PdNb2S2Se4 in C2/m, #12, neutral vacant selenium site (VSe) (next to 2 Nb and 1 Pd), 27-atom host supercell, chemical potentials taken from the elemental phases by r²SCAN (remark: doubtful: it includes the strain energy of another functional's geometry) → E_form 2.38 eV
Mn3Zn2Ga2 in C2/m, (100) surface, 13.4 Å film by r²SCAN → calculated electronic band gap 0.00 eV
Mn2FeGe in P4/mmm, #123 by PBEsol+DMFT → largest screened d-shell local moment in the paramagnetic phase 2.131 μ_B, maximum short-time (τ = 0) d-shell moment 2.733 μ_B
Zr3Fe2Rh, (110) surface slab, approx. thickness: 9 Å, orientation: {110} (parent cubic basis), substitution: Ru for outermost Fe by HSE12 → average DOS within approximately ±0.2 eV of the Fermi level 0.391 states/eV per atom
In6Ga2As5Sb3 in Pm, #6 by LDA → calculated HOMO-LUMO gap 0.000 eV
MgHf4N5 in I4/m, #87, neutral nitrogen self-interstitial (N_{i}), simulation box of 30 atoms by r²SCAN → largest displacement of a host atom 0.761 Å
Heusler Co2MnGa, hafnium on the manganese site (HfMn), 12.5% Hf doping by PBEsol → average DOS within approximately ±0.4 eV of the Fermi level 0.637 states/eV per atom, spin polarization P close to the Fermi level 59.93 %, total magnetic moment per cell 29.45 μ_B, largest on-site spin moment 2.745 μ_B
Sn2Ge6SeTe7 in P1, #1, neutral tin self-interstitial (Sn_{i}), simulation box of 32 atoms by PBEsol → largest displacement of a host atom 2.959 Å
Sc6Ga2N in Fm-3m, #225, mercury on the gallium site (HgGa), 1 in every 8 substituted by PBEsol → substitution energy 0.00 eV
Sr4SiGeO8 in Pc, #7 by r²SCAN → electron effective mass m* 0.44 mₑ
Al2AsSb in R-3m by HSE06 → average DOS within approximately ±0.4 eV of the Fermi level 0.295 states/eV per atom
Ti3CuAl2 in P2/m, #10, (001) surface plane, slab thickness = 6.8 Å by EAM (force field) → surface formation energy 1.26 J m⁻²
Ca2LaBiO6 in R-3, #148 by HSE06 → unit-cell parameter a 5.992 Å, c 14.74 Å
Ca5MgS6 in C2/m by HSE06 → volume 22.2 A^3/atom
K2LaO6I in Fm-3m, #225, neutral vacant oxygen site (VO), 40-atom host supercell, chemical potentials taken from the elemental phases by MACE-MPA-0 (machine-learned potential) → E_form 2.37 eV
Ti2RuPt5 in Pbam, neutral Pt-on-Ru antisite, 32-atom cell by HSE06 → average DOS within approximately ±0.4 eV of the Fermi level 0.375 states/eV per atom
AlBP2 in Pmn21, #31 by LDA → calculated lowest direct bandgap 0.564 eV
Zr2S3 in R-3, (11-20) surface, 9.2 Å film by r²SCAN → workfunction 4.63 eV
Ba2Pd6SnP in R-3m, #166, neutral tin antisite on the palladium site (SnPd), simulation box of 30 atoms by HSE06 (remark: doubtful: the average over energy may be far from the value at the Fermi level itself, and can even change the other way) → average DOS within approximately ±0.4 eV of the Fermi level 0.320 states/eV per atom
TaNiCu in P-6m2, #187 by WC (remark: doubtful: it includes the strain energy of another functional's geometry) → formation enthalpy -0.12 eV/atom
Ta2Te5Se3 in Pm by r²SCAN → volume 27.5 A^3/atom
ordered AlAs0.2Sb0.8 in Imm2, #44, (100) surface plane, slab thickness = 4.3 Å by r²SCAN+rVV10 → calculated lowest direct bandgap 1.837 eV
PdNi3N in C2/m, neutral Ni vacancy (site 1 of 3), 30-atom cell, from the pure elements by HSE06 (remark: doubtful: it includes the strain energy of another functional's geometry) → E_form 0.86 eV
KMnSbI6 in P312, #149, (11-20) surface plane, slab thickness = 11.3 Å by r²SCAN → ionization energy 6.15 eV